Computed values

We ran r2SCAN meta-GGA on LaCu2Ga2 in P4/nmm and found that its interband ε_2 at 3 eV is 8.0 and its interband ε_2 at 5 eV is 8.3.